First-principles data

According to r²SCAN ΔSCF on r²SCAN+rVV10 geometries, a C atom (bonded to 3 H and F) of intact adsorbed CH3F on hydroxylated m-HfO2(-111) with terminal and bridging OH coverages of 2.3 and 2.3 nm⁻² (0.76 nm⁻² coverage) (remark: not checked against measurements; less sure, as electrons probably drifted into a level that the hole pulls down) has a C 1s core-level shift with respect to gaseous CH3F (its C bound to 3 H and F) of -1.08 eV and a ΔEFS(C 1s) vs. C(3 H, F) in CH3F(g) of -1.53 eV.
At the r²SCAN molecular dynamics level, the N recoil in BN in F-43m (184-atom simulation box at 0 K, 4 bonded B neighbours, impulse along [-0.08 -1 -0.75] at 33° to the direction towards one of them, N atom 2.5 Å forward along the recoil axis and 0.4 Å off it) (remark: not checked against measurements) shows a TDE for any surviving defect of 31.1 eV and a threshold displacement energy for Frenkel pair formation (not necessarily involving the struck atom) of 31.1 eV.